Computed values

We ran HSE06 on Be3HgS4 (space group P-43m) and found that its calculated E<sub>gap</sub> is 3.44 eV. We ran PBEsol on Ca3Mg6Sb2NAs3 (space group P31m) and found that its E<sub>f</sub> is -0.81 eV/atom. We ran r2SCAN-L on Cr (space group Im-3m) and found that its near-Fermi-level density of states (DOS, window half-width ≈ 0.2 eV) is 0.683 states/eV per atom and its average v<sub>F</sub> is 5.308 10⁵ m/s. When Sc3Zr2Co2 (space group C2/m) (at 12 GPa) is calculated with r²SCAN, the distance from Co to its farthest first-shell neighbor is 2.639 Å and the ΔV/V<sub>0</sub> is -10.96 %. We ran N12 on Fe<sub>7</sub>Co<sub>5</sub>MnNi intermetallic (space group P4mm) (remark: doubtful: it includes the strain energy of another functional's geometry) and found that its E<sub>f</sub> is 0.03 eV/atom. When ordered Ag<sub>2</sub>In<sub>0.5</sub>Ga<sub>0.5</sub> (space group Cmcm) (-1% (100) biaxial strain) is calculated with r²SCAN, the near-Fermi-level density of states (DOS, window half-width ≈ 0.4 eV) is 0.220 states/eV per atom, the E<sub>strain</sub> is 1.883 meV per atom and the average of the two in-plane principal stresses (tension taken as positive) is -1.762 GPa. We ran vdW-DF on the indium fluoride In<sub>2</sub>F<sub>3</sub> (space group C2/m) (remark: doubtful) and found that its harmonic average of the effective mass of holes over crystal directions is 0.919 m_0. When AuAlO2 (space group R3m) is calculated with MACE-MPA-0 (machine-learned potential) (remark: doubtful: it relaxed to a cell whose proportions differ from the given one's by over 8%), the atomic volume is 13.6 Å³ per atom.